Computed values

1. outward P diffusion at Ti<sub>5</sub>Si<sub>3</sub>(0001) (Si/Ti termination), phosphorus at 2.1 atoms/nm², resurfacing from the most favorable site at most 2.15 Å deep to the most favorable surface site: RPBE + harmonic transition-state theory on rescaled rev-vdW-DF2 geometries and vibrations (remark: not checked against measurements) rate constant at 200 °C expressed as log₁₀(k/s⁻¹) -14.8, rate constant at 300 °C expressed as log₁₀(k/s⁻¹) -9.9, rate constant at 400 °C expressed as log₁₀(k/s⁻¹) -6.5